Calculated properties

DFT (r2SCAN) predicts that the (311) surface of Ag (Fm-3m) (9.8 Å film) has a work function Φ of 4.1 eV. When Ag (Fm-3m) is measured, the work function is 4.64 eV.
r2SCAN+rVV10 gives the neutral point defect Ge_i in triclinic Ge8S3Se5 (No. 1) (32-site supercell) a calculated occupied-unoccupied gap of 0.120 eV.
r2SCAN+D3(BJ)-ATM predicts that the point defect C_Se in cinnabar-type HgSe (1/12 substitution) (remark: doubtful: it includes the strain energy of another functional's geometry) has an energy of substitution of 5.7 eV.
PET-OMat-S+D3(BJ) (machine-learned potential) gives monoclinic Al5As3Sb2 (No. 8) (remark: without LO-TO splitting) a highest-frequency Γ mode without LO–TO splitting of 361 1/cm.
hybrid DFT (HSE06) gives Ba4GeBr4 (C2/m) a V/N of 44 Å3/atom.
BEEF-vdW predicts that a (110) thin film of Pd2AgGa (~8 Å thick) has a density of states within about 0.2 eV of the Fermi energy of 0.308 states/eV per atom.
DFT (r2SCAN) gives Rb2CdSnCl6 (R-3) an orientationally averaged effective hole mass (harmonic average) of 0.757 mₑ.
MS0 gives the neutral point defect Ga_Bi in tetragonal Ca2GaBi4 (No. 139) (28-site supercell) a density of states within about 0.4 eV of the Fermi energy of 0.439 states/eV per atom.
vdW-DF3-opt2 gives a (100) thin film of BaCaZn (film thickness ~14 Å, plane indexed on the ordered lattice, Cd replacing the outermost Ca atoms) a density of states within about 0.2 eV of the Fermi energy of 1.009 states/eV per atom.
BEEF-vdW gives monoclinic CsKAcBiTe4 (No. 10) a V/N of 44 Å3/atom.
BEEF-vdW predicts that the point defect Ni_Co in a sheet of AuCoF6 (1/4 substitution) has a net spin magnetization integrated over the cell of 13 μ_B and a largest atomic spin magnetic moment of 2.986 μ_B.
PET-OMat-S (machine-learned potential) predicts that orthorhombic Zr2Ru3NiSi2Ge (No. 38) has a Debye temperature from elastic wave velocities of 412.8 K.
SG4 gives the point defect B_Ge in orthorhombic SrCu2GeSe4 (No. 40) (1/4 substitution) an energy of substitution of 0.9 eV.
hybrid DFT (HSE06) gives the (10-10) facet of rhombohedral BaPt3 (No. 166) (3.9 Å thick film) a calculated bandgap energy of 0.0 eV.
hybrid DFT (HSE06) predicts that Hf2PtSi2 (P4/mbm) has a density of states within about 0.2 eV of the Fermi energy of 0.320 states/eV per atom.
r2SCAN+rVV10 gives monoclinic Ge2SbTeSe2 (No. 6) a mean bond length at the Se site for 2-fold coordination of 2.575 Å and a mean bond length at the Te site for 2-fold coordination of 2.675 Å.
hybrid DFT (HSE06) predicts that the (110) facet of tetragonal Sc5ZrAu4 (No. 123) (9.4 Å thick film) has a work function Φ of 3.6 eV.
MS-B86bl predicts that Pb substituting for Mg in Sr2Mg2SiGe (P4mm) (1 in 8) has a density of states within about 0.4 eV of the Fermi energy of 0.252 states/eV per atom.
WC predicts that triclinic Sc8Te7Se5 (No. 1) (remark: doubtful: it includes the strain energy of another functional's geometry) has a mixing enthalpy with respect to Fddd Sc2Te3 and Fddd Sc2Se3 of 21.28 meV atom⁻¹.
DFT (r2SCAN) predicts that monoclinic Ti10SiGe (No. 12) has a density of states within about 0.4 eV of the Fermi energy of 1.139 states/eV per atom and a mixing enthalpy with respect to Cmmm Ti5Si and Cmmm Ti5Ge of 0.886 meV atom⁻¹.
HSE12s predicts that an atomically thin sheet of rhombohedral Zr3TiTe8 (No. 166) (layer number N = 1) (remark: doubtful) has a density of states within about 0.2 eV of the Fermi energy of 0.145 states/eV per atom.
r2SCAN+rVV10 gives trigonal Na3CrCl6 (No. 163) a largest atomic spin magnetic moment of 2.832 μ_B.
r2SCAN+rVV10 predicts that tetragonal Cr3Rh4 (No. 139) (remark: doubtful: it includes the strain energy of another functional's geometry) has an E_f of 0.1 eV/atom.
DFT (LDA) gives an atomically thin sheet of monoclinic Sn2Mo2S5Se3 (No. 8) (layer number N = 1) (remark: doubtful) a conduction band minimum below the vacuum level of 5.3 eV.